Simulation summary

crystal  symmetry  system  theory  remark  ΔE relative to the I4mm ordered structure (100% unlike pairs) [meV/atom]
CoPtNi₂Si₄  Amm2, #38  Amm2 atomic arrangement with 50% mixed pairs  optB86b-vdW  doubtful: it includes the strain energy of another functional's geometry  -20.09